Q: What does r2SCAN on r2SCAN+rVV10 geometries give for a surface O atom (bonded to Si, and to Al of the adsorbate; 1.8 Å below the adsorbate-free surface's top heavy atom) beside reacted AlMe2(OiPr) (inserted into a surface Si-O bond) on dried amorphous SiO2, with strained, exposed Si and 1.4 free OH per nm² (coverage 0.69 per nm²) (remark: one small patch, and a learned potential made the glass; the surface is metastable, as it has a lower form; other products may be lower)?
A: The atoms-in-molecules (AIM) charge on O in the ground state is -1.63 e and the O Bader charge (core-hole state, incl. hole charge) is -0.90 e.

Q: What does r²SCAN give for an O atom (bonded to 3 Ga; 3.57 Å from the defect) at interstitial H (charge -1; as a hydroxyl; nearest metals Ga at 2.0 Å, Ga at 2.5 Å, Ga at 2.5 Å, Ga at 3.1 Å and Ga at 3.7 Å) in amorphous Ga$_{2}$O$_{3}$ (remark: such values missed their lab check; a learned potential made the glass; metals trap two of the electrons, and in HSE06 such forms are almost never as stable as charge +1)?
A: The oxygen-17 quadrupolar coupling C_Q is 4.46 MHz and the electric-field-gradient (EFG) asymmetry η is 0.77.

Task: estimate the ωB97M-V/SMD//B3LYP-D4 result for the intermediate in the aqueous oxidation of the Ge-Ge bond of GeHF2-GeH3 (a cluster model of germanium) by peracetic acid (3 further explicit waters, etchant at 1 mol/L, multistep oxidation; at this point: adduct).
Answer: Wiberg bond order between the central Ge and the leaving Ge 0.94, intrinsic atomic orbital (IAO) charge on the Ge center 1.08 e, IAO charge on the leaving Ge 0.29 e and Wiberg bond order of the new Ge–O bond 0.59

Q: What does binary-encounter-Bethe (BEB) theory on Hartree-Fock orbitals with an ωB97M-V threshold give for gaseous mmp (name: 1-methoxy-2-methyl-2-propoxyl radical) (remark: not checked against measurements)?
A: The total electron-impact ionization cross section at 10 eV is 0.0904 Å², the total electron-impact ionization cross section at 12 eV is 0.327 Å², the total electron-impact ionization cross section at 15 eV is 1.11 Å², the total electron-impact ionization cross section at 20 eV is 3.97 Å², the total electron-impact ionization cross section at 30 eV is 8.98 Å² and the total electron-impact ionization cross section at 50 eV is 13.7 Å².

Task: estimate the PBE0-D3(BJ) on r2SCAN+rVV10 geometries result for the reaction Al-O + H2S → Al-SH + H-O of one molecule with one Al-O bond in a-Al$_{2}$O$_{3}$ (at one 1.82 Å bond picked as typical, with the attacked Al bonded to 5 O, and the leaving O to 3 Al at angles of 118° and 132° to the bond) (remark: not checked against measurements; a learned potential made the glass; other bonds change too; the search is unsure in glasses with a metal; includes a lasting rearrangement of the glass).
Answer: energy of the pre-reaction complex relative to the gas-phase molecule and the bare glass 3.87 eV

Task: estimate the scalar-relativistic LDA result for an isolated pair of neutral Ru and Sn atoms (lowest electronic state found, classical scattering by the repulsive part of the potential, by centre-of-mass energy) (remark: not checked against measurements).
Answer: diffusion cross section at 100 eV 5.18 Å², diffusion cross section at 300 eV 3.36 Å², diffusion cross section at 1000 eV 1.88 Å² and diffusion cross section at 3000 eV 1.04 Å²

Task: estimate the harmonic transition-state theory on RPBE//rev-vdW-DF2 result for the reaction cyclo[C(C(C)(CH2))CH(O)CC(C)CHCH]* → CH2C(C)CCHCHC(C)CCHO* on Ru(0001).
Answer: base-10 logarithm of the forward reaction rate constant in s⁻¹ at 200 °C 9.2, base-10 logarithm of the forward reaction rate constant in s⁻¹ at 300 °C 10.0, base-10 logarithm of the forward reaction rate constant in s⁻¹ at 400 °C 10.5 and 300 °C reverse rate constant, log10(k/s⁻¹) 2.1

Q: What does HSE06 on r2SCAN geometries give for an extra Mg atom in organosilicate glass (SiCOH) with one methyl group to three Si (charge +2, Fermi level at mid-gap, mean over cells' lowest sites) (remark: not checked against measurements; the glass is a bond-switching model)?
A: The formation energy with μ_Mg set to the energy of an isolated Mg atom is -1.42 eV.

Task: estimate the r2SCAN+rVV10 result for charge-compensated P-doped monoclinic Hf$_{0.5}$Zr$_{0.5}$O$_{2}$ (P21/c) with P on 12.5% of the metal sites and metal vacancies on 3.12% of the metal sites (stress-free, one quasi-random Zr14Hf13P4O64 cell).
Answer: P effective coordination number 4.6, mean bond length of phosphorus atoms 1.623 Å, Hf effective coordination number 6.5, mean bond length of hafnium atoms 2.118 Å, Zr effective coordination number 6.2 and mean bond length of zirconium atoms 2.114 Å

Q: What does PBEsol ΔSCF on r2SCAN geometries give for the V$_{Ga}$–Al$_{Ga}$ pair in IGZO (InGaZnO$_{4}$) [P2/m] (Ga and Zn ordered in rows, charge -3, atom: O with 1 Al at 1.73 Å and 2 Zn at 1.88 to 2.01 Å, 1.7 Å from the defect) (remark: such values missed their lab check)?
A: The O 1s XPS chemical shift vs. the equivalent site in the defect-free crystal is -2.14 eV and the O 1s core-level binding energy shift relative to the average over O sites in the perfect crystal is -1.87 eV.

Q: What does BEEF-vdW on rescaled rev-vdW-DF2 geometries give for As in place of one Ta atom 3.3 Å below the Si-terminated TaSi2(10-12) surface (remark: the same calculation in rev-vdW-DF2 missed its lab check on pure metals; metastable, as a structure with a displaced host atom lies lower; reference state: metastable, as a structure with a displaced host atom lies lower)?
A: The solute segregation energy (zero at the corresponding site 4.2 Å deep, negative where this site is more stable) is -0.31 eV.

Q: What does LAK with a full core hole on r2SCAN geometries give for an O atom (neighbours Ga at 1.84 Å (which has 4 O), Ga at 1.87 Å (5 O), In at 2.22 Å (6 O)) in amorphous ternary oxide containing indium and gallium in a mole ratio of 3 to 1 (defect-free, quenched sample 4, 1 eV broadening, energy scale calibrated to ZnO's measured peak) (remark: such values missed their lab check; a learned potential made the glass)?
A: The O K-edge onset energy (σ = 0.25 Mb) is 532.08 eV, the O K-edge XAS centroid (528–548 eV) is 538.65 eV, the location of the 1st of 3 maxima in the O K-edge absorption cross-section is 534.1 eV, the absorption peak position E$_{peak}$ at the O K edge (peak 2 of 3) is 536.8 eV and the O K-edge absorption peak energy (3rd of 3 peaks) is 540.9 eV.